First-principles data

OH-terminated α-cristobalite SiO₂(101) with 4.9 OH nm⁻² as single silanols, reaction Zn-O-H* + Ti(OMe)4 → Zn-O-Ti(OMe)3* + MeOH (next cycle's ligand exchange; following O-H* + ZnMe2 → O-ZnMe* + CH4 and then O-ZnMe* + H2O → O-Zn(OH)* + CH4; the grafted Zn is bonded to one O and one OH of the surface), calculated in a cell of 1.63 square nanometers / transition-state theory on rev-vdW-DF2//r2SCAN+rVV10 (remark: r2SCAN+rVV10 missed its lab check on barriers; the products lie above the transition state) / log10(k/s⁻¹) from the adsorbed state at 100 °C 3.9 / log10(k/s⁻¹) from the adsorbed state at 200 °C 5.7 / log10(k/s⁻¹) from the adsorbed state at 300 °C 6.9 / log10(k/s⁻¹) from the adsorbed state at 400 °C 7.8